Simulation summary

the SbAlTe$_{3}$ (100) surface (space group P$\bar{1}$) (8.1 Å film) was studied in r²SCAN, where its surface energy per unit area equals 0.1 J m-2.
the FeRh$_{2}$In (110) surface (space group Fm$\bar{3}$m) (4.4 Å film) was studied in HSE12s (remark: doubtful: it includes the strain energy of another functional's geometry), where its surface energy per unit area equals 1.7 J m-2.
Within GGA-PBEsol, the Mn$_{4}$CuS$_{8}$ (001) surface (space group F$\bar{4}$3m) (4.6 Å film) (remark: not the ground state) is found to have a surface energy per unit area of 0.4 J m-2.
the MgSnGe$_{2}$O$_{6}$ (001) surface (space group C2/c) (10.7 Å film) was studied in GGA-PBEsol, where its surface energy per unit area equals 0.7 J m-2.
Within MACE-MPA-0 (machine-learned potential), the (11-20) surface of Pt2CuIn4 (space group R-3m) (6.4 Å film) is found to have a surface energy per unit area of 0.7 J m-2.
the Pd$_{2}$Ag$_{7}$ (10$\bar{1}$0) surface (space group P$\bar{3}$1m) (4.3 Å film) was studied in GAM (remark: doubtful: it includes the strain energy of another functional's geometry), where its surface energy per unit area equals 0.9 J m-2.
Within GGA-PBEsol, the MgYAu$_{2}$Zn$_{2}$ (11$\bar{2}$0) surface (space group P$\bar{3}$m1) (4.4 Å film) is found to have a surface energy per unit area of 1.2 J m-2.
the RhCo (110) surface (space group I4$_{1}$/amd) (5.1 Å film) was studied in GGA-PBEsol, where its surface energy per unit area equals 2.7 J m-2.
Within r²SCAN, the (100) surface of HfTi2Ge2 (space group P4/mbm) (10.4 Å film) is found to have a surface energy per unit area of 2.3 J m-2.
Within HSE12, the Ag$_{4}$CuIn (11$\bar{2}$0) surface (space group P3m1) (7.3 Å film) (remark: doubtful: it includes the strain energy of another functional's geometry) is found to have a surface energy per unit area of 0.7 J m-2.
Within HSE, the Ti$_{3}$Nb$_{2}$Ru$_{5}$ (110) surface (space group P4/mmm) (4.3 Å film) (remark: doubtful: it includes the strain energy of another functional's geometry) is found to have a surface energy per unit area of 2.5 J m-2.
Within EAM (force field), the Ta$_{3}$WMo (010) surface (space group C2/m) (6.8 Å film) is found to have a surface energy per unit area of 2.1 J m-2.
the MnCu$_{4}$S$_{5}$ (100) surface (space group I$\bar{4}$) (12.1 Å film) was studied in MACE-MPA-0 (machine-learned potential), where its surface energy per unit area equals 0.4 J m-2.
Within rev-vdW-DF2, the VWGe$_{4}$ (101) surface (space group P4/mmm) (9.1 Å film) (remark: doubtful: it includes the strain energy of another functional's geometry) is found to have a surface energy per unit area of 1.7 J m-2.
Within HSE03, the (10-11) surface of Mo3N2 (space group R-3c) (6.2 Å film) (remark: doubtful: it includes the strain energy of another functional's geometry) is found to have a surface energy per unit area of 2.2 J m-2.
the Ni$_{4}$Al (001) surface (space group I4/m) (5.3 Å film) was studied in EAM (force field), where its surface energy per unit area equals 2.1 J m-2.
the monoclinic AlNbO$_{4}$ (001) surface (6.2 Å film) was studied in r²SCAN, where its surface energy per unit area equals 0.9 J m-2.
the Sc$_{5}$Al$_{3}$ (100) surface (space group I4/mmm) (4.3 Å film) was studied in DFT-LDA (remark: doubtful: it includes the strain energy of another functional's geometry), where its surface energy per unit area equals 1.4 J m-2.
Within r²SCAN, the Cu$_{2}$SnS$_{2}$Se (110) surface (space group Cmc2$_{1}$) (5.8 Å film) is found to have a surface energy per unit area of 0.4 J m-2.
the YNi$_{2}$Zn$_{4}$ (001) surface (space group P4$_{2}$/mnm) (6.0 Å film) was studied in optPBE-vdW (remark: doubtful: it includes the strain energy of another functional's geometry), where its surface energy per unit area equals 1.4 J m-2.
Within DFT-LDA, the (001) surface of Mo2As3 (space group P21/m) (8.6 Å film) (remark: doubtful: it includes the strain energy of another functional's geometry) is found to have a surface energy per unit area of 1.7 J m-2.
Within GGA-PBEsol, the (100) surface of V8Ir (space group I4/mmm) (17.8 Å film) is found to have a surface energy per unit area of 3.2 J m-2.
Within MACE-MPA-0 (machine-learned potential), the (0001) surface of CrPt3 (space group P63/mmc) (6.7 Å film) is found to have a surface energy per unit area of 1.6 J m-2.
Within r²SCAN, the Ag$_{2}$In$_{5}$Sn (010) surface (space group Cm) (4.8 Å film) (remark: doubtful: it includes the strain energy of another functional's geometry) is found to have a surface energy per unit area of 0.5 J m-2.